Formula & Space group & Functional & Mean density of states in a window of roughly ±0.2 eV centred on EF [states/eV per atom] & Average Fermi velocity [10⁵ m/s] & Spin polarisation in the vicinity of the Fermi level [%] & Maximum site-projected spin moment [Bohr magnetons] \\
\hline
Hf-Ir-Co-Al compound HfIrCoAl & F4̄3m, No. 216 & DFT-r2SCAN & 0.249 & 5.264 & 99.87 & 1.283 \\